Computed values

WC gives PdTa [P4/nmm] (remark: doubtful: it includes the strain energy of another functional's geometry) a ΔEf of -0.37 eV atom⁻¹.
r2SCAN gives ZnAsP [I2_12_12_1] a ΔEf of -0.17 eV atom⁻¹.
optB88-vdW gives AuSi [P63/mmc] a ΔEf of 0.20 eV atom⁻¹.
SCAN gives HfKCl3 [P6_3/mmc] (remark: doubtful: it includes the strain energy of another functional's geometry) a ΔEf of -1.74 eV atom⁻¹.
MACE-MPA-0 (machine-learned potential) gives HfPd3Si5 [Imm2] a ΔEf of -0.34 eV atom⁻¹.
PET-MAD-S 1.6 (machine-learned potential) predicts that CuK3S2 [I4_1/amd] has a ΔEf of -1.10 eV atom⁻¹.
OFR2 predicts that V5Te2 [I4/mmm] (remark: doubtful: it includes the strain energy of another functional's geometry) has a ΔEf of -0.14 eV atom⁻¹.
r2SCAN predicts that NbTaCuSb3 [I2_12_12_1] has a ΔEf of -0.14 eV atom⁻¹.